First-principles data

formula  space group  system  method  remark  result
RhPt3  P4/mmm  -  WC  doubtful  N(E) within ~0.2 eV of EF 1.820 states/eV per atom
HfRhNiZn  I-4m2  -  SCAN  -  N(E) within ~0.2 eV of EF 0.305 states/eV per atom; average Fermi velocity 6.382 10⁵ m/s
PtNO₂F₆  Cmmm  at a pressure of 1.5 GPa  r2SCAN+D3(BJ)  -  N(E) within ~0.2 eV of EF 0.534 states/eV per atom; spin polarization ratio near the Fermi energy -93.97 %; maximum local spin moment 0.416 μB
L21 ZrNi₂Sn  -  -  HSE06  -  N(E) within ~0.2 eV of EF 0.361 states/eV per atom; average Fermi velocity 5.234 10⁵ m/s